First-principles data

| Compound | Space group | Method | Remark | ΔEf [eV atom⁻¹] |
|---|---|---|---|---|
| Au3TaS2Te2 | #35 | PBEsol | doubtful: it includes the strain energy of another functional's geometry | -0.29 |